First-principles data

Within r²SCAN, HfTiFeCo (space group No. 216) is found to have a 5d orbital population per Hf atom (occupied states) of 3.3, a Hf 5d-band center vs. E_F (occupied states) of -2.51 eV, a 3d orbital population per Ti atom (occupied states) of 2.9, a Ti 3d-band center vs. E_F (occupied states) of -2.06 eV, a 3d orbital population per Fe atom (occupied states) of 6.9 and a Fe 3d-band center vs. E_F (occupied states) of -1.74 eV.